Q: What does r2SCAN+rVV10 with HSE06 band edges give for monoclinic TaSb2(001) on monoclinic As2S3(010) (remark: this method failed a lab check: a barrier's change between two metals on one substrate)?
A: The n-type Schottky barrier height is 1.33 eV and the p-type Schottky barrier height is 1.38 eV.

Q: What does HSE give for iron substituted for gallium or indium at the interface between In0.25Ga0.75As and the GaAs(001) substrate (1.56×10¹⁴ atoms/cm²)?
A: The segregation energy from bulk GaAs is -0.11 eV, the segregation energy from bulk In0.25Ga0.75As is 0.01 eV, the dopant energy in bulk In0.25Ga0.75As relative to bulk GaAs is -0.11 eV and the band offset shift (In0.25Ga0.75As − GaAs) is 0.01 eV.

Q: What does r2SCAN+rVV10 give for a film of SiO2(101) [P41212] on 1L-ZrS2 (remark: this method missed its lab check)?
A: The bulk static εzz of the film material (z along the film normal) is 4.01 and the optical permittivity ε_opt of the film material (bulk crystal, along the film normal) is 2.25.

Task: estimate the r2SCAN+rVV10 result for tetragonal Si3Ge(110) [diamond structure (100)] covered by tetragonal ZnSiAs2(100), fit 3 (remark: not checked against measurements).
Answer: valence band discontinuity ΔEv (positive if higher in ZnSiAs2) 0.06 eV and conduction band discontinuity ΔEc (positive if higher in ZnSiAs2) 0.93 eV

Q: What does r2SCAN+rVV10 give for Cu(001)/SnO2(110)?
A: The interfacial separation is 1.48 angstrom.

Task: estimate the r2SCAN+rVV10 result for a film of tetragonal CaO2(001) on tetragonal WO3(001).
Answer: separation work 0.35 J/m2, shortest nearest-neighbour distance across the interface 2.51 angstrom and interface dipole Δ -1.07 eV

Task: estimate the r²SCAN result for W in place of Ti at the interface of Ti5Si3(0001) on Si(111) (1.95×10¹⁴ per cm²) (remark: the contact is strongly strained; an idealized interface; this method failed its lab check).
Answer: ΔE (main interface site → interstitial site in Si interior) 3.92 eV, total energy with the impurity replacing Ti in the first atomic layer of Ti5Si3 minus that with it at the main interface site 0.15 eV, energy at the Ti site in the second atomic layer of Ti5Si3 relative to the main interface site 0.00 eV, energy to move the dopant from the main interface site to the Ti site in the third atomic layer of Ti5Si3 0.29 eV and substitutional impurity energy on the titanium site in the bulk region of Ti5Si3, referenced to the principal interface site -0.10 eV

Task: estimate the r2SCAN+rVV10 result for a film of hexagonal NdGa2(0001) on C40 NbGe2(0001).
Answer: separation work 2.61 J/m2, shortest nearest-neighbour distance across the interface 2.83 angstrom and work function of NdGa2 minus that of NbGe2 -0.99 eV

Task: estimate the HSE06+SOC result for the Hg0.375Cd0.125Mg0.5S/GaSb0.25P0.75 heterojunction grown on MgS0.875Se0.125(110).
Answer: valence band discontinuity ΔEv (positive if higher in Hg0.375Cd0.125Mg0.5S) -1.471 eV, computed energy gap of Hg0.375Cd0.125Mg0.5S 2.211 eV and computed energy gap of GaSb0.25P0.75 1.440 eV

Task: estimate the HSE06 with r2SCAN's spin-orbit shift result for 1L-PdS2/1L-MoSeTe.
Answer: computed energy gap of MoSeTe 1.592 eV and computed energy gap of PdS2 2.214 eV

Task: estimate the r²SCAN result for NiSi2 on Ge(111).
Answer: specific interfacial energy 0.36 J/m2

Task: estimate the HSE06+SOC result for the Ga0.9375Al0.0625As/In0.1875Ga0.8125As0.75P0.25 heterojunction grown on GaAs(110).
Answer: conduction band discontinuity ΔEc (positive if higher in In0.1875Ga0.8125As0.75P0.25) -0.064 eV, valence band discontinuity ΔEv (positive if higher in Ga0.9375Al0.0625As) 0.017 eV, computed energy gap of Ga0.9375Al0.0625As 1.377 eV and computed energy gap of In0.1875Ga0.8125As0.75P0.25 1.330 eV

Task: estimate the r2SCAN+rVV10 with HSE06 band edges result for orthorhombic LaYO3(100) covered by tetragonal Ba2ZnN2(001).
Answer: valence band discontinuity ΔEv (positive if higher in Ba2ZnN2) 3.38 eV and conduction band discontinuity ΔEc (positive if higher in Ba2ZnN2) -1.79 eV

Q: What does r2SCAN+rVV10 give for a film of orthorhombic Ca2Sn(001) on cubic MgS(100)?
A: The separation work is 0.58 J/m2, the shortest nearest-neighbour distance across the interface is 2.86 angstrom and the interface dipole Δ is -0.25 eV.

Task: estimate the r2SCAN+rVV10 result for Ru(0001)/AlF3(01−12).
Answer: interfacial separation 2.09 angstrom

Q: What does r2SCAN+rVV10 give for P63/mmc AgAlO2(10-10) on I4/mmm Ba3In2O6(001)?
A: The separation work is 0.52 J/m2, the shortest nearest-neighbour distance across the interface is 2.69 angstrom and the interface dipole Δ is 0.86 eV.